Simulation summary

Compound; Space group; Functional; Conduction-band effective mass [m_0]
AgHg2RhF8; P2/m, no. 10; r2SCAN+rVV10; 0.59
Ca2CdCl6; C2/m, no. 12; r2SCAN+rVV10; 0.55
CaBi2F8; C2/m, no. 12; DFT (r2SCAN); 1.40
La3CoO6; Cmc2_1, no. 36; r2SCAN+U; 23.00